RPBE//r2SCAN+rVV10 run on OH-covered amorphous Al2O3 (7.2 nm⁻²), etch step *Al + *OH + HCl(g) → *Al-Cl + H2O(g) (HCl turning OH into H2O), lateral cell area of 1.11 nm² (remark: not checked against measurements; a higher saddle may lie on the way; one patch of a glass that a learned potential made; the saddle covers only a later part of the step; the saddle covers only part of the step; the surface is metastable, as it has a lower form) finished: backward barrier from the adsorbed product state = 0.21 eV
r2SCAN-D4/SMD//B3LYP-D4 run on wet-etch step in which aqueous HF2⁻ breaks the Si-Ge bond of Si(OSiH3)(GeH3)2-GeH3 (cluster model for SiGe with native oxide on top), plus 3 explicit H2O, etchant conc. 1 M, proceeding associatively (remark: this method missed its lab check) finished: relative Gibbs energy of TS4 (2 H transfers, 25 °C, separated reactants taken as zero) = 45.5 kJ/mol, ΔGPC relative to isolated reactants (T = 25 °C) = -65.5 kJ/mol
LAK ΔSCF on r2SCAN geometries run on amorphous multicomponent oxide with In, Ga and Zn cations in a mole ratio of 4:2:3, Ga atom (neighbours O at 1.84, 1.86 and 1.88 Å; H at 1.72 and 1.91 Å; nearest metal In at 3.02 Å; 1.72 Å from the defect) at an O vacancy holding two H (charge 0; as two H on metals; the missing O was bonded to 2 In and 2 Ga; nearest metals Ga at 1.7 Å, Ga at 2.2 Å, In at 2.4 Å, In at 2.4 Å and Zn at 3.6 Å) (remark: not checked against measurements; a learned potential made the glass) finished: ΔEB(Ga 2p) with respect to the pristine-film Ga average = 0.18 eV
r2SCAN run on C vacancy in a stack of amorphous HfO2 between Ti3AlC(001) electrodes, within the electrode, d = 2.0 Å from interface 1, site with 6 Ti bonds, 7.2×10¹³ cm^-2 (remark: one site in one model; far spins add noise; not checked against measurements) finished: formation energy at the electrode's Fermi level (against graphite) = 2.51 eV
B2GP-PLYP-D3(BJ)//ωB97X-D3(BJ) run on formation of a rearranged Hf(SiCl3)Cl2⁺ ion via e⁻ + Hf(SiCl3)Cl3 → Hf(SiCl3)Cl2⁺ + Cl + 2e⁻ in the gas phase (remark: not checked against measurements) finished: 0 K thermochemical limit for the reaction = 11.41 eV
r2SCAN+rVV10 run on pristine TiN (100) facet, surface Ti atom (bonded to 5 N, and to F of the adsorbate; 0.1 Å above the adsorbate-free surface's top heavy atom) beside adsorbed atomic F, areal coverage of 0.86 per square nanometer finished: shortest Ti–N bond length = 2.13 Å, longest Ti–N bond length = 2.26 Å, surface–adsorbate Ti–F bond length = 1.82 Å
RPBE on r2SCAN+rVV10 geometries run on shorted metal-ferroelectric-metal structure of Pca2_1 Hf0.5Zr0.5O2(001) with Ti-terminated TiN(111) as top and bottom electrodes, 8 cation planes thick, ordered alloy, rock-salt TiN strained to fit the film, abrupt single-domain model, polarization counted from cubic fluorite, with 1 O added for each outermost cation at its top interface, polarized away from the top interface (remark: the same calculation in HSE06 missed its lab check; the film became distorted at an interface) finished: electron injection barrier at the electrode from which the polarization points away = 1.31 eV, electron injection barrier at the electrode to which the polarization points = 0.39 eV, Φp (P pointing away from the interface) = 2.79 eV, p-type Schottky barrier with polarisation pointing towards the interface = 3.71 eV
transition-state theory on optB88-vdW//r2SCAN+rVV10 run on amorphous SiO2 with 4.1×10¹⁴ OH/cm², reaction O-H* + MoOCl4 → O-MoOCl3* + HCl at a full inhibitor layer of acetic acid (bound by AcOH + OH* → C2H3O2* + H2O; 3.4 per nm²), in-plane cell area 1.45 nm², pressure of the gas 10 Pa (remark: not checked against measurements; an unconfirmed saddle; one patch of a glass that a learned potential made; the separated products may be too high; the slab has a lower form; with estimated vibrations) finished: log10 of the net rate per site in s⁻¹ at 250 °C, for this reaction in the absence of competing ones = -13.8, log10 of the net rate per site in s⁻¹ at 400 °C, for this reaction in the absence of competing ones = -10.9, log10 of the net rate per site in s⁻¹ at 550 °C, for this reaction in the absence of competing ones = -9.1
r2SCAN on r2SCAN+rVV10 geometries run on pristine surface of amorphous InGaZnO4, surface O atom (bonded to Ga, and to Si of the adsorbate; 0.5 Å above the adsorbate-free surface's top heavy atom) beside reacted SiH2Cl2 (split into ClH2Si (on O and Zn) and Cl (on Ga)), areal coverage of 0.86 per square nanometer (remark: one small patch, and a learned potential made the glass; other products may be lower) finished: atoms-in-molecules (AIM) charge on O in the ground state = -1.47 e, QTAIM charge of O in the presence of the core hole, including the hole's charge = -0.84 e
r2SCAN-D4 on a saddle from the learned potential OrbMol-v2 run on gas-phase reaction Si(CH3)2(N(CH3)2)2 + Si(NH2)4 → Si(CH3)2(NH2)(N(CH3)2) + Si(NH2)3(N(CH3)2), second reactant: a molecular model of an amino group; surface modeled: silicon nitride (remark: not checked against measurements; DFT didn't confirm this saddle) finished: Eel(TS) − Eel(separated reactants) for singlet step 2 of 2 = 95.1 kJ/mol
r2SCAN+rVV10//rev-vdW-DF2 run on C2H5* + O* → C2H4* + OH* on W(110) (remark: not checked against measurements) finished: energy of reaction with all species adsorbed separately = 0.62 eV
r2SCAN+rVV10 run on amorphous AlN (remark: a learned potential made the glass) finished: density (ρ) = 3.11 g/cc
PBEsol + Kubo-Greenwood run on Al2Lu (Fd-3m), randomly distributed Al vacancies, 5.9 defects per 100 lattice sites, i.e. 9% of the Al sublattice, static lattice, directionally averaged (remark: not checked against measurements) finished: residual (zero-temperature) resistivity = 82.8 uOhm cm, concentration-normalised residual resistivity of the defects = 14 μΩ cm per % of sites
r2SCAN ΔSCF on r2SCAN+rVV10 geometries run on pristine RuAl (110) facet, C atom (in CO; bonded to O, and to Ru of the surface) of reacted Co(CO)3(NO) (split into C2CoNO3 (on Al and Ru) and CO (on Ru)), areal coverage of 1.00 per square nanometer (remark: its lab check passed, but had no case like this; other products may be lower) finished: C 1s BE (vs. EF, one-point calibration to experiment) = 285.62 eV
HSE06-D3(BJ)//r2SCAN+rVV10 run on β-Si3N4(0001) terminated with 6.0 NH2 and 6.0 NH groups per nm², reaction N-SiH2I* + H → N-SiH2* + HI (ligand's removal by a hydrogen atom; following N-H* + SiH2I2 → N-SiH2I* + HI; the grafted Si is bonded to one NH of the surface), periodic cell with a 1.50 nm² cross section finished: computed electronic gap of the thin slab model with its surface states prior to the reaction step = 4.44 eV, vacuum-referenced highest occupied level of the unreacted slab = -5.41 eV, position of the initial slab's lowest empty electronic state relative to E_vac = -0.97 eV, computed HOMO–LUMO gap of the thin slab after reaction (including surface states, any gaseous by-product removed) = 2.70 eV, highest occupied level of the slab relative to the vacuum level after the reaction and removal of any gaseous product = -4.71 eV, lowest unoccupied orbital energy of the slab on the vacuum scale after the step, once any gaseous product has left = -2.01 eV
rev-vdW-DF2 run on Si in place of one Cu atom 1.2 Å below the Cu(110) surface (remark: this method missed its lab check on pure metals) finished: E_sub (Si replacing Cu, solid Si and Cu as references) = -0.34 eV, energy of segregation from the corresponding site 3.7 Å deep to this site (negative if favorable) = -0.13 eV